Calculated properties

the aqueous cleavage of the B-O bond of B(OH)2-OSi(OH)3 (a cluster model of borosilicate glass) by OH⁻ with N(CH3)4⁺, 3 further explicit waters, etchant at 1 mol/L, its parts already together, associative path
functional: ωB97M-V/C-PCM//B3LYP-D4
remark: this method missed its lab check
Gibbs free energy of the reactant complex relative to the separated reactants at 25 °C: -43.4 kJ/mol
first transition-state free energy with respect to infinitely separated reactants (boron–oxygen bond formation and hydrogen transfer, 25 °C): 1.6 kJ/mol
Gibbs free energy of the intermediate (adduct) relative to the separated reactants at 25 °C: -50.6 kJ/mol
relative free energy of TS2 at 25 °C (B-O cleavage, separated reactants taken as zero): -5.7 kJ/mol
ΔG(separated reactants → product complex) at 25 °C: -37.2 kJ/mol

aqueous cleavage of the Si-N bond of Si(OSi(OH)3)(OH)2-NHSiH3 (a cluster model of nitride with silica on it) by HF, microsolvated by 3 extra waters, 1 mol/L etchant, associative route
functional: r²SCAN-D4/SMD//B3LYP-D4
remark: this method missed its lab check
Gibbs free energy of the reactant complex relative to the separated reactants at 25 °C: 8.0 kJ/mol
Gibbs free energy of the first transition state (Si-F bond formation) relative to the separated reactants at 25 °C: 29.0 kJ/mol
Gibbs free energy of the intermediate (adduct) relative to the separated reactants at 25 °C: -19.7 kJ/mol
relative free energy of TS2 at 25 °C (Si-N cleavage, separated reactants taken as zero): -8.9 kJ/mol
ΔG(separated reactants → product complex) at 25 °C: -47.5 kJ/mol

aqueous cleavage of the Si-O bond of SiF2-O in the ring SiF2O(SiH2O)2 (a cluster model of strained SiO2) by water, microsolvated by 3 additional waters, in pure water, associative channel
functional: LC-ωPBE-D3(BJ)/SMD//B3LYP-D4
remark: this method missed its lab check
Gibbs free energy of the reactant complex relative to the separated reactants at 25 °C: 18.0 kJ/mol
Gibbs free energy of the first transition state (Si-O bond formation) relative to the separated reactants at 25 °C: 37.0 kJ/mol
relative free energy ΔG of the adduct IM1 at 25 °C (separated reactants taken as zero): 28.3 kJ/mol
Gibbs free energy of the second transition state (H transfer) relative to the separated reactants at 25 °C: 27.2 kJ/mol
second-intermediate free energy referenced to the free reactants (adduct, 25 °C): 26.6 kJ/mol
ΔG(TS3, Si–O cleavage + H transfer) vs. separated reactants at 25 °C: 32.4 kJ/mol

H3PO4-aided aqueous reaction of water with the SiO2 model cluster Si(OSiH3)F2-OSiH3 that breaks the Si–O bond, microsolvated by 3 extra waters, 1 mol/L etchant, associative route
functional: r²SCAN-D4/SMD//B3LYP-D4
remark: this method missed its lab check
Gibbs free energy of the reactant complex relative to the separated reactants at 25 °C: 17.4 kJ/mol
Gibbs free energy of the first transition state (Si-O bond formation) relative to the separated reactants at 25 °C: 44.5 kJ/mol
relative free energy ΔG of the adduct IM1 at 25 °C (separated reactants taken as zero): 38.6 kJ/mol
second-intermediate free energy referenced to the free reactants (adduct, 25 °C): 36.2 kJ/mol
relative Gibbs energy of intermediate 3 (adduct, 25 °C, separated reactants = 0): 47.6 kJ/mol
ΔG(separated reactants → product complex) at 25 °C: 29.3 kJ/mol

aqueous-phase Si–N bond cleavage by H2O, aided by F⁻, in the SiN_x model cluster Si(OH)3-N(SiH3)2, with 3 extra water molecules treated explicitly, 1 mol L⁻¹ etchant, direct pathway involving no adduct
functional: PBE0-D3(BJ)/SMD//B3LYP-D4
remark: this method missed its lab check
Gibbs free energy of the reactant complex relative to the separated reactants at 25 °C: -1.0 kJ/mol
ΔG(separated reactants → TS, 25 °C) for concerted Si–O formation, Si–N cleavage and H transfer: 96.8 kJ/mol
ΔG(separated reactants → product complex) at 25 °C: -27.4 kJ/mol

Si–N bond-breaking reaction between HF and Si(OH)2-NH in the Si3N4 model ring Si(OH)2NH(SiH2NH)3 under aqueous conditions, microsolvated by 3 extra waters, 1 mol/L etchant, associative route
functional: PBE0-D3(BJ)/SMD//B3LYP-D4
remark: this method missed its lab check
Gibbs free energy of the reactant complex relative to the separated reactants at 25 °C: 22.3 kJ/mol
Gibbs free energy of the first transition state (Si-F bond formation) relative to the separated reactants at 25 °C: 50.1 kJ/mol
relative free energy ΔG of the adduct IM1 at 25 °C (separated reactants taken as zero): 8.1 kJ/mol
second-intermediate free energy referenced to the free reactants (adduct, 25 °C): 5.8 kJ/mol
relative free energy of TS2 at 25 °C (Si-N cleavage, separated reactants taken as zero): 16.1 kJ/mol
ΔG(separated reactants → product complex) at 25 °C: -34.1 kJ/mol

aqueous Si-F hydrolysis on post-halogen-etch Si (Si(SiH3)3-F cluster) with H3O⁺ as the acid, with 3 extra water molecules treated explicitly, 1 mol L⁻¹ etchant, direct pathway involving no adduct
functional: LC-ωPBE-D3(BJ)/SMD//B3LYP-D4
remark: this method missed its lab check; probably too high, as the hydronium must stay beside the bond
Gibbs free energy of the reactant complex relative to the separated reactants at 25 °C: 35.6 kJ/mol
ΔG(separated reactants → product complex) at 25 °C: 59.0 kJ/mol

aqueous cleavage of the B-O bond of B(OH)2-OPO(OH)2 (a cluster model of borophosphosilicate glass) by HF with H3O⁺, associative route in 1 M pre-associated etchant with 3 extra explicit solvent waters
functional: LC-ωPBE-D3(BJ)/SMD//B3LYP-D4
remark: this method missed its lab check
Gibbs free energy of the reactant complex relative to the separated reactants at 25 °C: 3.5 kJ/mol
Gibbs free energy of the first transition state (B-F bond formation) relative to the separated reactants at 25 °C: 36.2 kJ/mol
Gibbs free energy of the intermediate (adduct) relative to the separated reactants at 25 °C: -10.7 kJ/mol
relative free energy of TS2 at 25 °C (B-O cleavage, separated reactants taken as zero): 14.9 kJ/mol
ΔG(separated reactants → product complex) at 25 °C: -7.3 kJ/mol

aqueous cleavage of the Hf-N bond of Hf(NH2)3-NHHf(NH2)3 (a cluster model of a nitrogen-rich nitride of Hf) by HF2⁻, 3 additional explicit water molecules, 1 M etchant, pathway in which the metal first binds the incoming group
functional: ωB97M-V/SMD//B3LYP-D4
remark: this method missed its lab check; includes the metal's uptake of water; the metal may hold too few waters; forms with a further bridge, which can be much lower, were left out
Gibbs free energy of the reactant complex relative to the separated reactants at 25 °C: -317.4 kJ/mol
G(first intermediate) − G(separated reactants) at 25 °C (intermediate with the bond intact and a new non-water group on the metal): -392.4 kJ/mol
ΔG‡(TS2) with respect to the separated reactants for Hf–F bond formation at 25 °C: -346.8 kJ/mol
Gibbs free energy change at 25 °C from the separated reactants to the second intermediate, with the bond intact and a new non-water ligand on the metal center: -419.2 kJ/mol
ΔG(separated reactants → H-transfer TS3) at 25 °C: -397.5 kJ/mol
Gibbs free energy of the third intermediate (bond intact, new non-water ligand on the metal) relative to the separated reactants at 25 °C: -414.5 kJ/mol

the aqueous cleavage of the Si-O bond of Si(CH3)-O at a corner of the cage Si4O6, whose other corners bear H (a cluster model of a low-k organosilicate) by OH⁻, 3 further explicit waters, etchant at 1 mol/L, associative path
functional: PBE0-D3(BJ)/SMD//B3LYP-D4
remark: this method missed its lab check
Gibbs free energy of the reactant complex relative to the separated reactants at 25 °C: 37.0 kJ/mol
Gibbs free energy of the first transition state (Si-O bond formation) relative to the separated reactants at 25 °C: 55.3 kJ/mol
Gibbs free energy of the intermediate (adduct) relative to the separated reactants at 25 °C: 11.5 kJ/mol
relative free energy of TS2 at 25 °C (Si-O cleavage, separated reactants taken as zero): 14.1 kJ/mol
ΔG(separated reactants → product complex) at 25 °C: -82.6 kJ/mol

rupture of the Si–N linkage of Si(NH2)3-NHSiH3, a molecular model of silicon nitride, by HF together with HCl in aqueous medium, associative route in 1 M pre-associated etchant with 3 extra explicit solvent waters
functional: PBE0-D3(BJ)/SMD//B3LYP-D4
remark: this method missed its lab check
Gibbs free energy of the reactant complex relative to the separated reactants at 25 °C: -43.4 kJ/mol
Gibbs free energy of the first transition state (Si-F bond formation) relative to the separated reactants at 25 °C: -21.7 kJ/mol
relative free energy ΔG of the adduct IM1 at 25 °C (separated reactants taken as zero): -115.4 kJ/mol
ΔG‡(TS2) with respect to the separated reactants for Si–O bond formation at 25 °C: -54.4 kJ/mol
second-intermediate free energy referenced to the free reactants (adduct, 25 °C): -67.0 kJ/mol
relative free energy of TS3 (2 H transfers, 25 °C, isolated reactants = 0): -69.9 kJ/mol

aqueous-phase hydrolysis of the Ge-Si linkage by water in the GeH3-SiH3 cluster representing SiGe, direct reaction in pure water with 3 more waters included explicitly, no intermediate adduct
functional: ωB97M-V/SMD//B3LYP-D4
remark: this method missed its lab check
Gibbs free energy of the reactant complex relative to the separated reactants at 25 °C: 21.9 kJ/mol
G_rel of the first TS (Ge-O forming, Ge-Si breaking) at 25 °C, referenced to the free reactants: 195.6 kJ/mol
Gibbs free energy of the intermediate (bond cleaved, new group on the central atom) relative to the separated reactants at 25 °C: 179.3 kJ/mol
ΔG(separated reactants → product complex) at 25 °C: 14.6 kJ/mol

aqueous Si-Si bond oxidation by H2O2 with added NH3 in the Si(OH)3-SiH3 cluster used to model silicon, 1 mol dm⁻³ preassociated etchant, 3 further water molecules treated explicitly, oxidation in more than one elementary step
functional: ωB97M-V/C-PCM//B3LYP-D4
remark: this method missed its lab check
Gibbs free energy of the reactant complex relative to the separated reactants at 25 °C: 26.3 kJ/mol
Gibbs free energy of the first transition state (Si-O bond formation) relative to the separated reactants at 25 °C: 55.0 kJ/mol
Gibbs free energy of the intermediate (adduct) relative to the separated reactants at 25 °C: 35.7 kJ/mol
free energy of the second transition state (Si–O bond forming, Si–Si and O–O bonds breaking, hydrogen transfer) with respect to the isolated reactants at 25 °C: 53.3 kJ/mol
ΔG(separated reactants → product complex) at 25 °C: -524.7 kJ/mol